compound	system	functional	remark	result
hydroxylated α-cristobalite SiO$_{2}$(101) (single silanols, 4.9 OH/nm²)	band of the O-H stretch of OH bonded to Hf (the 2nd highest in wavenumber of 3 such; one mode per cell) at the reacting site before the step Hf-O-H* + SiMe3(NMe2) → Hf-O-SiMe3* + HNMe2 (earlier: HfCl4 binds at O-H and loses Cl as HCl, then H2O replaces the grafted group's Cl with OH, releasing HCl (three times)), 1.6 nm² cell	rev-vdW-DF2	-	mean length of the stretching bonds 0.969 Å
adsorbate-free rutile SnO$_{2}$(110)	band of the Mo-O stretch of O bonded to Mo (one mode per cell) at the reacting site after the step MoO2Cl2 → MoO2Cl* + Cl*, 1.3 nm² cell	rev-vdW-DF2	the product may have lower forms	mean length of the stretching bonds 1.677 Å
H-terminated Si(001)-(2×1)	band of the Si-H stretch of SiH bonded to two Si and Sn (one mode per cell) at the reacting site before the step H* + H* → H2(g) (at neighbouring atoms of two dimers in one row (Si-H and Sn-H)), 2.4 nm² cell	DFT-PBEsol	-	mean length of the stretching bonds 1.506 Å
amorphous InGaZnO4 with 6.9 OH per nm²	band of the O-H stretch of OH bonded to Ga (one mode per cell) at the reacting site after the step O-SiH3* + H2O → O-SiH2(OH)* + H2 (earlier: SiH3(NiPr2) binds at O-H and loses NiPr2 as HNiPr2), 1.2 nm² cell	DFT-PBEsol	one small patch, and a learned potential made the glass; the product may have lower forms	mean length of the stretching bonds 0.972 Å
(0001) surface of β-Si$_{3}$N$_{4}$ bearing 6.0 NH$_{2}$ and 6.0 NH per square nanometer	band of the symmetric N-H stretch of hydrogen-bonded NH2 bonded to Si (one mode per cell) at the reacting site after the step Ru(chd)(CO)3 → Ru(chd)(CO)2* + CO (chd = 1,3-cyclohexadiene), 1.5 nm² cell	DFT-PBEsol	the product may have lower forms	mean length of the stretching bonds 1.020 Å
α-Al$_{2}$O$_{3}$(0001) (hydroxylated, bridging OH: 15.3 nm⁻²)	band of the Hf-O stretch of OH bonded to Hf (mixed with the symmetric Al-O stretch of OH bonded to two Al and Hf; one mode per cell) at the reacting site after the step O-HfCl3* + H2O → O-HfCl2(OH)* + HCl (earlier: HfCl4 binds at O-H and loses Cl as HCl), 1.4 nm² cell	DFT-PBEsol	the product may have lower forms	mean length of the stretching bonds 1.978 Å
hydroxylated m-HfO$_{2}$($\bar{1}$11) with 2.3 terminal and 2.3 bridging OH groups per nm²	band of the Si-H stretch of SiH bonded to Hf and two O (one mode per cell) at the reacting site after the step O-H* + SiH3(NSi2H6) → O-SiH3* + disilazane, 1.3 nm² cell	r²SCAN+rVV10	the product may have lower forms	mean length of the stretching bonds 1.482 Å; Cartesian force constant between the bond's two atoms (along the bond) 16.6 eV/Å²
clean Mo(110) surface	band of the C-O stretch of O bonded to C and two Mo (the 2nd highest in wavenumber of 3 such; one mode per cell) at the reacting site after the step Ru(dmbd)(CO)3 → Ru(dmbd)(CO)2* + CO* (dmbd = 2,3-dimethylbutadiene), 1.1 nm² cell	DFT-PBEsol	the product may have lower forms	mean length of the stretching bonds 1.340 Å